formula	space group	functional	remark	result
Mg2SnGeN4	Pc	HSE06	-	calculated electronic band gap 3.06 eV
Ta-Mo-Co-Pt compound TaMoCoPt	P-1	PBEsol	-	a 3.804 angstrom; lattice parameter b 3.827 angstrom; unit cell dimension c 3.921 angstrom; D_calc 15.44 g cm⁻³; ⟨dNN⟩ 2.696 angstrom; avg. distance from Mo to its 12 NNs 2.723 angstrom
MgCuZn3O5 (magnesium copper zinc oxide)	Imm2	HSE06	-	maximum local spin moment 0.812 μ_B
Na2HfBrI5	I4mm	PBEsol	without LO-TO splitting	highest optical phonon frequency at Γ 203 1/cm
Ag-Cu-Al compound AgCuAl2	I-4m2	HSE06	-	formation energy -0.03 eV per atom
Sc2NiPtSb2 (scandium nickel platinum antimonide)	P-4m2	PBEsol	-	K0 119 GPa
CaPtN	P42/mmc	PET-MAD-S 1.6 (machine-learned potential)	-	arithmetic mean of the Voigt and Reuss shear moduli 45.09 GPa; Hill-averaged Young's modulus 119.0 GPa; elastic stiffness coefficient c11 340.7 GPa; elastic stiffness coefficient c12 91.77 GPa; elastic stiffness coefficient c13 50.84 GPa; elastic stiffness coefficient c33 101.1 GPa
InSb	P4/nmm	rVV10	-	electronic density of states near the Fermi level (within about 0.2 eV) 0.331 states/eV per atom